First-principles data

Sr2Ca2AsPBr2 in I4/mmm by AM05 (remark: doubtful: it includes the strain energy of another functional's geometry) => ΔH_mix relative to SrCaAsBr (P4/mmm) and SrCaPBr (P4/mmm) -0.200 meV/atom